Computed values

a-SiO₂ (4.1 OH/nm²), MoOCl4 adsorbed on a full inhibitor layer of acetic acid (bound by AcOH + OH* → C2H3O2* + H2O; 3.4 per nm²), less one molecule per cell,, cell footprint 1.45 nm² | HSE06-D3(BJ)//r2SCAN+rVV10 (remark: not checked against measurements; one patch of a glass that a learned potential made; the slab has a lower form) | molecular adsorption energy (negative if bound): -0.98 eV